Computed values

tetragonal AlRh2Ta (space group P4/mmm, no. 123), under uniaxial strain of -3% in the [110] direction, other dimensions fixed / r²SCAN / avg. NN distance rNN: 2.575 angstrom / shortest Rh–X distance (X in the first shell): 2.518 angstrom / distance from rhodium to the furthest atom in its first coordination sphere: 3.115 angstrom
hexagonal Al6Zn2Mn (space group P-62c, no. 190) / r²SCAN / density: 4.269 g/cc / avg. NN distance rNN: 2.654 angstrom / a-axis lattice constant: 7.431 angstrom / unit cell dimension c: 5.655 angstrom / average Zn-site bond length (9 nearest neighbors): 2.688 angstrom